Computed values

The (11-20) face of Al$_2$Ba$_2$Pt [R-3m] (4.3 Å thick film) was studied in LDA, where its electronic density of states near the Fermi level (within about 0.2 eV) equals 1.209 states/eV per atom.
Within r2SCAN+SOC, the (110) face of BiRuSc$_2$ [P4/mmm] (4.6 Å thick film) is found to have an electronic density of states near the Fermi level (within about 0.2 eV) of 0.720 states/eV per atom.
The (10-11) surface of Co2PtNi2 [R-3m] (8.9 Å film) was studied in r²SCAN, where its electronic density of states near the Fermi level (within about 0.2 eV) equals 0.917 states/eV per atom, its spin polarization near E$_F$ equals -65.13 % and its highest spin magnetic moment among all atomic sites equals 2.168 μ_B.
Within r²SCAN, a (010)-oriented film of La$_3$RuSn (~7 Å thick, indexed on the ordered crystal's axes) is found to have an electronic density of states near the Fermi level (within about 0.2 eV) of 0.762 states/eV per atom.
A freestanding sheet of MnSeTe [P3m1] (3 monolayers) was studied in r2SCAN+rVV10, where its electronic density of states near the Fermi level (within about 0.2 eV) equals 0.373 states/eV per atom, its spin polarization near E$_F$ equals 70.83 % and its highest spin magnetic moment among all atomic sites equals 3.570 μ_B.
The (100) face of PtTe$_5$ [P2/m] (20.4 Å thick film) was studied in HSE, where its electronic density of states near the Fermi level (within about 0.2 eV) equals 0.345 states/eV per atom.
Within HSE, the (100) face of ordered Mg$_{0.8}$Zn$_{0.2}$In [P-1] (10.1 Å thick film) is found to have an electronic density of states near the Fermi level (within about 0.2 eV) of 0.321 states/eV per atom.
Within HSE, a (001)-oriented film of AuHf$_2$Pt (thickness ≈ 13 Å, indices referred to the ordered cell, Sc substituted for the outermost Hf) is found to have an electronic density of states near the Fermi level (within about 0.2 eV) of 0.435 states/eV per atom.
Within GGA-PBEsol, the (0001) face of Au$_2$Bi$_3$ [P6$_3$/mmc] (20.0 Å thick film) is found to have an electronic density of states near the Fermi level (within about 0.2 eV) of 0.551 states/eV per atom.
Within r2SCAN+D3(BJ), the (100) face of Ag$_2$CuSe$_4$Sn [I-42m] (5.7 Å thick film) is found to have an electronic density of states near the Fermi level (within about 0.2 eV) of 0.463 states/eV per atom.
Within r²SCAN, the (110) surface of Sc2ZrZn [P4/mmm] (9.0 Å film) is found to have an electronic density of states near the Fermi level (within about 0.2 eV) of 0.762 states/eV per atom.
The (010) surface of Ca2PtAu [Amm2] (5.8 Å film) was studied in MS-PBEl, where its electronic density of states near the Fermi level (within about 0.2 eV) equals 0.396 states/eV per atom.
Within r²SCAN, Ti3Al [Pmmn] is found to have an electronic density of states near the Fermi level (within about 0.2 eV) of 0.815 states/eV per atom.
Within r²SCAN, the (110) face of CuMoTi$_2$ [Fm-3m] (8.7 Å thick film) is found to have an electronic density of states near the Fermi level (within about 0.2 eV) of 0.930 states/eV per atom.
Within GGA-PBEsol, Ni$_2$SbSn$_2$ [P2$_1$/m] is found to have an electronic density of states near the Fermi level (within about 0.2 eV) of 0.417 states/eV per atom.
Within vdW-DF3-opt2, the (110) face of N$_3$O$_2$Zr$_8$ [C2/m] (11.0 Å thick film) is found to have an electronic density of states near the Fermi level (within about 0.2 eV) of 0.709 states/eV per atom.